Calculated properties

According to r2SCAN+D3(BJ), gallium selenide (F-43m) has a computed electronic band gap of 0.00 eV. Experimentally, GaSe (phase not stated) has a band gap of 2.09 eV (298 K).

According to GW (G0W0 from PBE), the lithium tantalum niobium oxide Li2TaNbO6 (R3) (+2.4% biaxial strain in the (0001) plane) has a computed electronic band gap of 5.07 eV.

At the BLYP level, C4 Si3 Ti1 (P3m1) shows a computed electronic band gap of 1.13 eV.

At the LDA (VWN) level, In2GaAlAs4 (P-4m2) shows a computed electronic band gap of 0.00 eV.